Simulation summary

Compound  System  Method  Remark  ΔBE(In 3d) relative to the In mean in the defect-free film [eV]
reduced-density amorphous InGaZnO<sub>4</sub> (ρ = 5.53 g cm⁻³)  In atom (with a share of the trapped electrons; neighbours O at 2.18, 2.23, 2.28 and 2.38 Å; nearest metal Zn at 2.57 Å; 1.72 Å from the defect) at an O vacancy holding one H (charge -1; as H on metal; the missing O was bonded to 3 In and 1 Zn; nearest metals In at 1.7 Å, Zn at 2.0 Å, In at 2.5 Å, In at 2.7 Å and In at 2.8 Å)  LAK ΔSCF on r2SCAN geometries  not checked against measurements; a learned potential made the glass; it may ionize in a larger cell; metals trap two of the electrons, and in HSE06 such forms are almost never as stable as charge +1; without the cell's charged background, about 0.2 eV higher per unit of positive charge  -0.61